- Si hopping along Si³⁺-Si³⁺-O at a Si(001)/SiO2 interface, model B (entry 1: Si-Si 2.26 Å, Si-O-Si 123°) at -0.1% strain: PET-MAD (a learned potential) E_form vs. the atom in crystalline Si 4.05 eV, reaction energy ΔE for the diffusion step -0.162 eV
- P transfer between bridging O atoms on the same Si⁴⁺ (Si–O–Si angles 137° and 138°) around site 79 in a-SiO₂ model A: r2SCAN (CP2K, on a learned potential's structure) E_form vs. the atom in crystalline Si 3.09 eV, reaction energy ΔE for the diffusion step -0.535 eV
- Ge hop via O-Si⁴⁺-O (Si(110)/SiO₂ interface, model A, around site 13, ∠Si-O-Si 131°/150°, strain -0.1%): PET-MAD (a learned potential) E_form vs. the atom in crystalline Si 4.14 eV, activation energy for migration 2.87 eV